Relaxed structures from a DFT study of atomic Ta adsorbed on Al-terminated Al3Ta(110) precovered with 17.9 Ta per nm²

They can include metastable forms and reference structures, such as a clean host or a free molecule. Learned potentials proposed many of the starting structures, and made any amorphous part.

A slab (Al66Ta44), relaxed in rev-vdW-DF2 with the first 48 atoms held:
110
Lattice="10.8783 0 0 -2.7196 12.8247 0 0 0 25" pbc="T T F"
Al 1.36 2.138 6
Al 4.079 2.138 6
Al 6.799 2.138 6
Al 9.518 2.138 6
Al -1.36 6.412 6
Al 1.36 6.412 6
Al 4.079 6.412 6
Al 6.799 6.412 6
Al -1.36 10.687 6
Al 1.36 10.687 6
Al 4.079 10.687 6
Al 6.799 10.687 6
Al 0 0 7.36
Ta 2.72 0 7.36
Al 5.439 0 7.36
Ta 8.159 0 7.36
Ta 0 4.275 7.36
Al 2.72 4.275 7.36
Ta 5.439 4.275 7.36
Al 8.159 4.275 7.36
Al 0 8.55 7.36
Ta 2.72 8.55 7.36
Al 5.439 8.55 7.36
Ta 8.159 8.55 7.36
Al 1.36 2.138 8.72
Al 4.079 2.138 8.72
Al 6.799 2.138 8.72
Al 9.518 2.138 8.72
Al -1.36 6.412 8.72
Al 1.36 6.412 8.72
Al 4.079 6.412 8.72
Al 6.799 6.412 8.72
Al -1.36 10.687 8.72
Al 1.36 10.687 8.72
Al 4.079 10.687 8.72
Al 6.799 10.687 8.72
Ta 0 0 10.079
Al 2.72 0 10.079
Ta 5.439 0 10.079
Al 8.159 0 10.079
Al 0 4.275 10.079
Ta 2.72 4.275 10.079
Al 5.439 4.275 10.079
Ta 8.159 4.275 10.079
Ta 0 8.55 10.079
Al 2.72 8.55 10.079
Ta 5.439 8.55 10.079
Al 8.159 8.55 10.079
Al -1.358 6.415 11.438
Al 1.359 6.418 11.438
Al 4.077 6.415 11.449
Al 6.793 6.41 11.448
Al -1.358 10.679 11.423
Al 1.361 10.688 11.444
Al 6.798 10.69 11.437
Al 1.359 2.138 11.535
Al 4.068 2.129 11.458
Al 6.798 2.133 11.451
Al 9.531 2.14 11.458
Al 4.079 10.694 11.457
Al 0.017 0.022 12.787
Al 5.433 0.013 12.808
Ta 8.173 0.005 12.807
Ta -0.001 4.311 12.81
Al 2.704 4.26 12.774
Ta 5.424 4.264 12.831
Al 8.159 4.268 12.758
Al -0.003 8.546 12.768
Ta 8.147 8.543 12.771
Ta 2.722 8.565 12.791
Al 5.434 8.554 12.787
Ta -0.001 12.781 12.771
Al -1.367 10.622 14.149
Al 3.977 2.116 14.196
Al 6.793 2.131 14.206
Al 9.611 2.149 14.195
Al 6.785 6.417 14.207
Al 1.386 6.47 14.185
Al 4.111 6.456 14.198
Al 9.487 6.456 14.176
Al 1.408 10.649 14.183
Al 6.768 10.649 14.173
Al 4.087 10.7 14.242
Al 1.343 2.148 15.172
Ta 8.117 4.275 15.442
Ta 2.756 4.415 15.457
Ta 0.037 8.571 15.491
Ta 5.45 8.555 15.516
Ta 8.152 12.643 15.489
Ta 5.483 0.054 15.554
Ta 0.029 12.615 15.578
Ta 8.142 0.042 15.7
Ta 5.436 4.196 15.719
Ta -0.037 4.506 15.673
Ta 2.77 8.552 15.706
Ta 8.131 8.562 15.657
Ta 3.687 2.172 16.939
Ta 9.893 2.059 16.98
Ta 6.933 2.179 17.065
Ta 6.862 6.338 17.052
Ta 4.092 6.367 17.066
Ta -1.29 6.663 17.124
Ta -1.363 10.527 17.127
Ta 1.352 10.626 17.071
Ta 6.797 10.679 17.053
Ta 4.045 10.785 17.073
Ta 1.443 6.485 17.153
Ta 1.431 0.735 17.737
Ta 1.317 3.477 17.785
Ta 8.898 4.278 18.007

A slab (Al66Ta44), relaxed in rev-vdW-DF2 with the first 48 atoms held:
110
Lattice="10.8783 0 0 -2.7196 12.8247 0 0 0 25" pbc="T T F"
Al 1.36 2.138 6
Al 4.079 2.138 6
Al 6.799 2.138 6
Al 9.518 2.138 6
Al -1.36 6.412 6
Al 1.36 6.412 6
Al 4.079 6.412 6
Al 6.799 6.412 6
Al -1.36 10.687 6
Al 1.36 10.687 6
Al 4.079 10.687 6
Al 6.799 10.687 6
Al 0 0 7.36
Ta 2.72 0 7.36
Al 5.439 0 7.36
Ta 8.159 0 7.36
Ta 0 4.275 7.36
Al 2.72 4.275 7.36
Ta 5.439 4.275 7.36
Al 8.159 4.275 7.36
Al 0 8.55 7.36
Ta 2.72 8.55 7.36
Al 5.439 8.55 7.36
Ta 8.159 8.55 7.36
Al 1.36 2.138 8.72
Al 4.079 2.138 8.72
Al 6.799 2.138 8.72
Al 9.518 2.138 8.72
Al -1.36 6.412 8.72
Al 1.36 6.412 8.72
Al 4.079 6.412 8.72
Al 6.799 6.412 8.72
Al -1.36 10.687 8.72
Al 1.36 10.687 8.72
Al 4.079 10.687 8.72
Al 6.799 10.687 8.72
Ta 0 0 10.079
Al 2.72 0 10.079
Ta 5.439 0 10.079
Al 8.159 0 10.079
Al 0 4.275 10.079
Ta 2.72 4.275 10.079
Al 5.439 4.275 10.079
Ta 8.159 4.275 10.079
Ta 0 8.55 10.079
Al 2.72 8.55 10.079
Ta 5.439 8.55 10.079
Al 8.159 8.55 10.079
Al 1.361 6.423 11.435
Al 4.081 6.411 11.438
Al -1.361 10.678 11.434
Al 1.357 10.689 11.444
Al 4.081 10.697 11.445
Al 6.803 10.687 11.436
Al 1.361 2.137 11.526
Al 4.069 2.133 11.459
Al 6.798 2.14 11.454
Al 9.529 2.147 11.453
Al -1.36 6.413 11.457
Al 6.797 6.404 11.466
Al 0.017 0.028 12.76
Al 5.432 0.017 12.792
Ta 8.175 0.014 12.808
Ta 0.009 4.308 12.784
Al 2.715 4.266 12.772
Ta 5.426 4.269 12.828
Al 8.163 4.274 12.799
Al 0.001 8.545 12.78
Al 5.441 8.542 12.762
Ta 8.152 8.529 12.806
Ta 2.726 8.57 12.776
Ta -0.007 12.788 12.792
Al 6.766 2.133 14.209
Al 9.59 2.148 14.192
Al 3.968 2.15 14.194
Al 4.096 6.444 14.174
Al 9.466 6.44 14.224
Al 1.364 6.474 14.184
Al -1.402 10.612 14.167
Al 1.384 10.646 14.181
Al 6.765 10.643 14.163
Al 4.075 10.717 14.198
Al 6.77 6.392 14.276
Al 1.356 2.112 15.191
Ta 5.424 8.629 15.443
Ta 8.08 12.677 15.432
Ta 5.464 0.014 15.514
Ta 8.089 4.208 15.502
Ta 2.703 4.432 15.456
Ta -0.027 8.559 15.515
Ta -0.057 4.42 15.577
Ta -0.023 12.579 15.608
Ta 8.122 0.046 15.711
Ta 2.713 8.546 15.657
Ta 8.131 8.534 15.74
Ta 5.395 4.223 15.81
Ta 3.694 2.056 16.965
Ta 6.714 2.068 17.038
Ta 9.826 2.053 16.952
Ta 4.329 6.699 17.042
Ta 4.097 10.636 17.04
Ta 7 6.215 17.086
Ta -1.216 6.504 17.085
Ta -1.349 10.539 17.14
Ta 1.421 10.693 17.075
Ta 6.849 10.785 17.06
Ta 1.549 6.3 17.163
Ta 1.298 0.656 17.731
Ta 1.252 3.447 17.793
Ta 3.732 4.45 18.164

A slab (Al66Ta44), relaxed in rev-vdW-DF2 with the first 48 atoms held:
110
Lattice="10.8783 0 0 -2.7196 12.8247 0 0 0 25" pbc="T T F"
Al 1.36 2.138 6
Al 4.079 2.138 6
Al 6.799 2.138 6
Al 9.518 2.138 6
Al -1.36 6.412 6
Al 1.36 6.412 6
Al 4.079 6.412 6
Al 6.799 6.412 6
Al -1.36 10.687 6
Al 1.36 10.687 6
Al 4.079 10.687 6
Al 6.799 10.687 6
Al 0 0 7.36
Ta 2.72 0 7.36
Al 5.439 0 7.36
Ta 8.159 0 7.36
Ta 0 4.275 7.36
Al 2.72 4.275 7.36
Ta 5.439 4.275 7.36
Al 8.159 4.275 7.36
Al 0 8.55 7.36
Ta 2.72 8.55 7.36
Al 5.439 8.55 7.36
Ta 8.159 8.55 7.36
Al 1.36 2.138 8.72
Al 4.079 2.138 8.72
Al 6.799 2.138 8.72
Al 9.518 2.138 8.72
Al -1.36 6.412 8.72
Al 1.36 6.412 8.72
Al 4.079 6.412 8.72
Al 6.799 6.412 8.72
Al -1.36 10.687 8.72
Al 1.36 10.687 8.72
Al 4.079 10.687 8.72
Al 6.799 10.687 8.72
Ta 0 0 10.079
Al 2.72 0 10.079
Ta 5.439 0 10.079
Al 8.159 0 10.079
Al 0 4.275 10.079
Ta 2.72 4.275 10.079
Al 5.439 4.275 10.079
Ta 8.159 4.275 10.079
Ta 0 8.55 10.079
Al 2.72 8.55 10.079
Ta 5.439 8.55 10.079
Al 8.159 8.55 10.079
Al -1.36 6.419 11.434
Al 1.362 6.421 11.435
Al -1.357 10.682 11.434
Al 1.359 10.69 11.445
Al 4.081 10.691 11.448
Al 6.802 10.688 11.434
Al 1.36 2.134 11.531
Al 4.069 2.131 11.471
Al 6.798 2.137 11.457
Al 9.531 2.14 11.451
Al 4.077 6.406 11.457
Al 6.792 6.408 11.454
Al 0.016 0.012 12.78
Al 5.438 0.021 12.787
Ta 8.179 0.005 12.798
Al 2.71 4.239 12.783
Ta 0 4.317 12.782
Ta 5.427 4.267 12.846
Al 8.156 4.27 12.758
Al -0.002 8.55 12.769
Al 5.436 8.541 12.778
Ta 8.149 8.545 12.777
Ta 2.727 8.562 12.789
Ta -0.002 12.787 12.802
Al 4.017 2.114 14.243
Al 9.625 2.136 14.183
Al 6.803 2.156 14.227
Al 4.14 6.447 14.228
Al 6.803 6.394 14.238
Al -1.373 6.469 14.158
Al 1.421 6.473 14.174
Al -1.368 10.622 14.172
Al 1.401 10.654 14.182
Al 4.091 10.688 14.211
Al 6.782 10.657 14.164
Al 1.367 2.123 15.181
Ta 8.206 4.27 15.425
Ta 2.807 4.386 15.464
Ta 0.039 8.55 15.498
Ta 5.469 8.595 15.49
Ta 8.13 12.669 15.483
Ta 2.749 12.818 15.494
Ta 0.035 4.493 15.583
Ta 0.008 12.602 15.637
Ta 8.16 0.037 15.657
Ta 2.767 8.565 15.694
Ta 8.157 8.551 15.671
Ta 5.541 4.222 15.888
Ta 3.677 2.162 17.002
Ta 9.799 2.174 16.959
Ta 6.793 10.676 17.045
Ta 6.733 1.905 17.107
Ta 3.934 6.277 17.093
Ta 9.412 6.354 17.064
Ta 1.287 6.598 17.119
Ta 6.657 6.592 17.105
Ta -1.381 10.539 17.144
Ta 1.352 10.579 17.085
Ta 4.041 10.816 17.055
Ta 1.321 0.781 17.744
Ta 1.309 3.505 17.722
Ta 7.569 4.235 17.982
